First-principles data

[r2SCAN] AgCu2MnSe4 [I-42m], Ni substituting for Mn, 1 in 4: N(E) within ~0.4 eV of E_F = 0.637 states/eV per atom, spin polarisation in the vicinity of the Fermi level = 24.61 %, total magnetic moment per cell = 7.941 μB, maximum site-projected spin moment = 3.857 μB
[r2SCAN] NbCrPt6 [#123]: N(E) within ~0.4 eV of E_F = 0.687 states/eV per atom, spin polarisation in the vicinity of the Fermi level = 45.35 %, maximum site-projected spin moment = 3.565 μB